Computed values

## α-cristobalite SiO2(101) surface with 4.9 single silanol groups per nm², S atom (in CH3O3S; bonded to 3 O and C) of the adsorbed product of the step OH* + MeSO3H → O3SMe* + H2O, surface coverage 0.61 nm⁻²
HSE06 ΔSCF on r2SCAN+rVV10 geometries results
remark: not checked against measurements; the product may have lower forms
core-level S 2p3/2 binding-energy shift (relative to S bonded to 3 O and C in gaseous MeSO3H): -0.03 eV